In the lab, CdS (P63mc) shows a shear modulus of 15 GPa (hexagonal, 293 K, polycrystal average from single-crystal data), a Young's modulus of 42 GPa (hexagonal, 293 K, polycrystal average from single-crystal data), a C11 of 84.31 GPa (B4 (α-ZnS type), 300 K), a C12 of 50.4 GPa (wurtzite), a C13 of 46.2 GPa (single crystal, 298 K) and a C33 of 91.83 GPa (B4 (α-ZnS type), 300 K). At the PET-OMat-S (machine-learned potential) level, wurtzite cadmium sulfide in P6₃mc shows a shear modulus (Hill average) of 17.44 GPa, a Young's modulus (Hill average) of 47.16 GPa, an elastic constant C11 of 77.25 GPa, an elastic constant C12 of 44.06 GPa, an elastic constant C13 of 37.21 GPa and an elastic constant C33 of 85.88 GPa. At the PET-MAD-S 1.6 (machine-learned potential) level, L12 TiAl3 in Pm-3m shows a lowest optical phonon at the zone centre (negative if imaginary) of 276.2 cm⁻¹.